Calculated properties

- Ia-3 phase of In2O3 in which molybdenum substitutes for 6.25% of the indium atoms (1.9×10²¹ dopants per cm³), periodic supercell, dopant charge state q = 0, site next to 6 O, undoped r2SCAN cell parameters, site point group -3, SOC not included: LAK on r2SCAN geometries (remark: not checked against measurements; another form is close in energy, and other methods may prefer it; dopant states pin the Fermi level, so the carrier count is an estimate) share of the conduction band edge on Mo 11 %, spin splitting of the conduction band edge (minority minus majority) 0.122 eV
- Mo-substituted SnO2 (P42/mnm, Sn-site dopant fraction x = 4.17%, N_Mo = 1.1×10²¹ cm⁻³), periodic neutral impurities, r2SCAN lattice of the undoped host, spin-orbit coupling neglected: r2SCAN meta-GGA (remark: not checked against measurements; dopant states pin the Fermi level, so the carrier count is an estimate) share of the conduction band edge on Mo 1.0 %, spin splitting of the conduction band edge (minority minus majority) 0.012 eV
- β-Ga2O3:Mo (C2/m, [Mo] = 9.5×10²⁰ cm⁻³, on 2.5% of Ga sites), uncharged dopants in a regular array, each next to 6 oxygen atoms, r2SCAN lattice as before doping, SOC ignored: TASK on r2SCAN geometries (remark: not checked against measurements) share of the conduction band edge on Mo 0.5 %, spin splitting of the conduction band edge (minority minus majority) 0.026 eV